Calculated properties

| crystal | space group | case | experiment | functional | remark | highest zone-center phonon frequency [cm-1] |
|---|---|---|---|---|---|---|
| orthorhombic BSeF | No. 38 | - | - | r2SCAN+D3(BJ) | without LO-TO splitting | 1339 |
| rhombohedral ThOHBr | No. 166 | in the ThOHCl lattice | - | SevenNet-0+D3(BJ) (machine-learned potential) | without LO-TO splitting | 1372 |
| monoclinic KSnH | No. 11 | - | - | PBEsol+SOC | without LO-TO splitting | 1460 |
| monoclinic Ta2Ru2PtCo3 | No. 12 | - | - | PET-OMat-S (machine-learned potential) | without LO-TO splitting | 261 |
| tetragonal Hg2SnGeP4 | No. 82 | - | - | PBEsol | without LO-TO splitting | 358 |
| orthorhombic ScAuTe3 | No. 36 | - | - | rVV10 | without LO-TO splitting | 215 |
| cubic Y3SiC | No. 221 | - | - | r2SCAN | without LO-TO splitting | 448 |
| orthorhombic Cu3PS4 | No. 31 | -0.8% equibiaxial strain in (001) | unstrained Cu3PS4 (Pmn21): highest zone-centre phonon 539 cm⁻¹ (298 K, A' mode, IR and Raman) | PBEsol | without LO-TO splitting | 498 |
| cubic CsVN2 | No. 227 | - | - | PBEsol | without LO-TO splitting | 1036 |
| trigonal WPt2SSe5 | No. 156 | - | - | optB88-vdW | without LO-TO splitting | 317 |
| rhombohedral Mg3V2O8 | No. 166 | - | - | PBEsol | without LO-TO splitting | 860 |
| tetragonal ZrCo3Al2 | No. 123 | - | - | PBEsol | without LO-TO splitting | 381 |